{"formula": "dissociation step Mo(C6H6)2(ad) → Mo(C6H6)(ad) + C6H6(ad) on Mo(110) precovered with 1.7 × 10¹⁴ C6H6/cm²", "case": "1.75 nm² cell", "xc": "r2SCAN+rVV10//rev-vdW-DF2", "remark": "the same calculation in rev-vdW-DF2 missed its lab check on clean surfaces' barriers; DFT didn't follow the whole path", "transition-state level on the energy profile, with the gas-phase reactant as zero [eV]": -2.42}
{"formula": "[RuO2F2(H2O)] dissolved in water", "case": "trigonal bipyramidal, triplet", "xc": "B3LYP-D4/C-PCM with no outer waters", "length of the O–H bond to the most positive H atom [Å]": 0.975, "ZPVE [kJ/mol]": 94.5, "coordination number of Ru": 5}
{"formula": "gas-phase reaction Lu(OH)3 → Lu(OH)2 + OH", "xc": "a collision-limit estimate on PBE0-D3(BJ)", "remark": "not checked against measurements", "upper-bound log10 k(p→∞) at 200 °C, with k in s⁻¹": -35.4, "upper-bound log10 k(p→∞) at 300 °C, with k in s⁻¹": -26.2, "upper-bound log10 k(p→∞) at 400 °C, with k in s⁻¹": -19.7}
{"formula": "low-density amorphous InGaZnO4 (5.53 g/cm³)", "case": "In atom (bonded to 6 O at 2.06 to 2.26 Å), defect-free, quenched sample 3", "xc": "HSE06 on r2SCAN geometries", "remark": "such values missed their lab check, which had only other elements; a learned potential made the glass", "¹¹⁵In quadrupolar coupling constant C_Q [MHz]": 180}
{"formula": "a-InGaZnO (In:Ga:Zn = 1:1:4)", "case": "O atom (bonded to 3 In; to 3 In and 1 Zn without the defect; 3.19 Å from the defect) at interstitial H (charge -1; as H on metal; nearest metals In at 1.8 Å, Ga at 2.4 Å, Zn at 2.6 Å, Zn at 2.7 Å and Ga at 3.3 Å)", "xc": "LAK on r2SCAN geometries", "remark": "such values missed their lab check; a learned potential made the glass; usually not the lowest form at this charge", "¹⁷O C_Q [MHz]": -2.02}
{"formula": "acetone adsorbed on hydroxylated monoclinic HfO2(-111), with 2.3 terminal OH and 2.3 bridging OH per nm²", "case": "coverage 0.76 per nm², intact", "xc": "r2SCAN+rVV10", "remark": "not checked against measurements; a bond of the surface opens", "adsorption energy E_ads (negative = exothermic) [eV]": -1.34}
{"formula": "a-InGaZnO (In:Ga:Zn = 5:1:3)", "case": "O atom (of a hydroxyl; neighbours Zn at 2.03 Å (which has 4 O), In at 2.36 Å (6 O), In at 2.39 Å (6 O); H at 0.969 Å; 0.97 Å from the defect) at interstitial H (charge +1; as a hydroxyl; nearest metals Zn at 2.4 Å, In at 2.7 Å, Ga at 2.8 Å, In at 2.8 Å and Zn at 3.0 Å)", "xc": "r²SCAN", "remark": "such values missed their lab check; a learned potential made the glass", "¹⁷O C_Q [MHz]": -6.15, "ηQ": 0.56}
{"formula": "clean C54-TiSi2(001) surface", "case": "reaction MoO2Cl2 → MoO2Cl* + Cl* at a full inhibitor layer of acetylacetone (enol) (bound by Hacac → C5H7O2* + H*; 2.6 per nm²), 1.57 nm² cell", "xc": "r2SCAN+rVV10", "remark": "not checked against measurements; from a constrained structure, not a true saddle; the inhibitors move aside, over an unknown barrier; the slab has a lower form; the top may be a constrained point on the way into the layer", "energy of the transition state with respect to the separated reactants [eV]": -0.90}
{"formula": "product complex of the gas-phase reaction Ru(C2H5)Cp(CO)2 + SiH(NH2)3 → RuH(C2H5)(CO)2 + Si(NH2)3(cyclo[CHCHCHCHCH])", "case": "singlet; second reactant: a molecular model of a hydride on nitride; surface modeled: silicon nitride", "xc": "ωB97X-D3(BJ)", "entropy relative to the separated reactants at 298 K and 1 bar [J/(mol K)]": -180.9, "r_Ru–N (extra reactant–reactant bond) [Å]": 2.26, "Mayer bond order of the additional Ru–N bond between the two reactants": 0.33, "sum of Hirshfeld atomic charges Σq over the fragment from reactant 1 [e]": -0.15}
{"formula": "an O vacancy with added N near the interface of orthorhombic Hf0.5Zr0.5O2(100) on amorphous SiO2", "case": "0.3 Å into the orthorhombic Hf0.5Zr0.5O2 from interface 1", "xc": "HSE", "remark": "one site in one model; the passivant doesn't stay bonded at the defect", "spin-only total magnetic moment of the supercell, charge state +4 [μB]": 1, "N–O bond length, the shortest bond of the N atom, in charge state +4 [Å]": 1.127, "Q(N) from IAO analysis, charge state +4 [e]": 0.05, "peak single-atom spin from Hirshfeld population analysis, on N, in the +4 charge state [μB]": 0.46}
{"formula": "α-quartz O2Si", "sg": "No. 154", "case": "B_Si-Ge_Si associate, charge +1, spin 1, about C1 symmetry, nucleus: O with 1 B at 1.43 Å and 1 Ge at 1.79 Å, 2.49 Å from the atom with the most spin", "xc": "HSE", "remark": "HSE06, which gave the structure, may spread the hole too far", "oxygen-17 hyperfine interaction tensor eigenvalue closest to zero [MHz]": 2.53, "principal component of A(¹⁷O) with the second-largest magnitude [MHz]": 6.16, "¹⁷O HFC principal value Aii (greatest in magnitude) [MHz]": -97.3, "core contribution to the ¹⁷O Fermi contact term [MHz]": 30.0}
{"formula": "W", "sg": "No. 229", "case": "substitutional In (W site) at the 1/2⟨111⟩ dislocation of edge character, Burgers vector 1/2⟨111⟩, line along ⟨112⟩, glide plane (110), one defect per 7.7 Å of line", "xc": "RPBE on PBEsol geometries", "remark": "the same calculation in r2SCAN missed its lab check", "Eb to the dislocation, positive if attractive [eV]": 1.55}